First-principles data

According to r2SCAN molecular dynamics, the N primary knock-on atom (PKA) in Si₃N₄ (silicon nitride) (β-Si3N4 structure, off the threefold axes, bonded to 3 Si, 182-atom cell at 0 K, kicked about 3° off the line of one of its bonds, towards that neighbour, 3° from pointing at a bonded neighbour, 90° from the c axis, on a line that passes 0.1 Å from the Si atom 1.7 Å ahead) (remark: not checked against measurements) has a stored energy of the relaxed damage for a recoil energy of 46.9 eV of 10.19 eV and a stored energy of the relaxed damage for a recoil energy of 51.4 eV of 10.19 eV.

At the HSE06 on r2SCAN geometries level, the O primary knock-on atom (PKA) in HfO₂ (hafnium oxide) (monoclinic baddeleyite structure, axes a < b < c, β = 99°, bonded to 4 Hf, 192-atom cell at 0 K, kicked along [0.17 -1 0.28], 30° from pointing at a bonded neighbour, on a line that passes 1.1 Å from the Hf atom 1.9 Å ahead, one trajectory after a recoil of 35.7 eV) (remark: not checked against measurements) shows a stored energy of the relaxed damage of 5.73 eV.

At the PBEsol on r2SCAN geometries level, the C primary knock-on atom (PKA) in SiC (silicon carbide) [P6₃mc] (4H polytype, on one of the polytype's inequivalent sites, bonded to 4 Si, 192-atom cell at 0 K, kicked about 3° off [11-20], 36° from pointing at a bonded neighbour, on a line that passes 0.2 Å from the C atom 3.1 Å ahead, one trajectory after a recoil of 20.6 eV) (remark: not checked against measurements) shows a stored energy of the relaxed damage of 9.52 eV.

At the HSE06 on r2SCAN geometries level, a recoiling Ge atom in SiGe [F-43m] (bonded to 4 Si, 144-atom cell at 0 K, kicked along [-0.2 -1 -0.57], 29° from pointing at a bonded neighbour, on a line that passes 1.2 Å from the Si atom 2.1 Å ahead, one trajectory after a recoil of 22.6 eV) (remark: not checked against measurements) shows a stored energy of the relaxed damage of 7.22 eV.

At the PBEsol on r2SCAN geometries level, the O primary knock-on atom (PKA) in Al₂O₃ (alumina) (corundum structure, bonded to 4 Al, 190-atom cell at 0 K, kicked about 3° off the line of one of its bonds, away from that neighbour, 45° from pointing at a bonded neighbour, 60° from the c axis, on a line that passes 1.0 Å from the O atom 4.5 Å ahead, one trajectory after a recoil of 35.7 eV) (remark: not checked against measurements) shows a stored energy of the relaxed damage of 10.86 eV.

At the PBEsol on r2SCAN geometries level, the O primary knock-on atom (PKA) in SiO₂ (silica) (α-quartz structure, bonded to 2 Si, 180-atom cell at 0 K, kicked about 3° off the line of one of its bonds, away from that neighbour, 43° from pointing at a bonded neighbour, 109° from the c axis, on a line that passes 1.1 Å from the Si atom 1.2 Å ahead, one trajectory after a recoil of 18.8 eV) (remark: not checked against measurements) shows a stored energy of the relaxed damage of 7.87 eV.

According to RPBE on r2SCAN geometries, the N primary knock-on atom (PKA) in AlN (aluminum nitride) [P6₃mc] (wurtzite structure, bonded to 4 Al, 192-atom cell at 0 K, kicked about 3° off [000-1], 3° from pointing at a bonded neighbour, on a line that passes 0.1 Å from the Al atom 1.9 Å ahead, one trajectory after a recoil of 117 eV) (remark: not checked against measurements) has a stored energy of the relaxed damage of 11.70 eV.

At the r2SCAN molecular dynamics level, a recoiling O atom in MgO [Fm-3m] (bonded to 6 Mg, 184-atom cell at 0 K, kicked along [0.2 -0.44 1], 26° from pointing at a bonded neighbour, on a line that passes 0.8 Å from the Mg atom 4.6 Å ahead) (remark: not checked against measurements) shows a stored energy of the relaxed damage for a recoil energy of 42.8 eV of 10.04 eV.